Calculated properties

1. iodine-doped R3m InGaZnO4 with a dopant concentration of 1.4×10²¹ cm⁻³ (2.78% of the oxygen sites), Ga and Zn in different layers, q = 0 dopant with periodic images, nearest neighbors 1 Ga and 3 Zn, r2SCAN lattice of the undoped host, no SOC: LAK on r2SCAN geometries (remark: not checked against measurements; the valence band edge is ill-defined) mean energy of the I p level in the valence band above the valence band edge -0.11 eV, bottom of the I p level in the valence band (above the valence band edge) -0.23 eV, E_top of the I p valence-band level, E − E_VBM -0.01 eV, occupation of the I p level in the valence band 100 %, share on I of the I p level in the valence band 28 %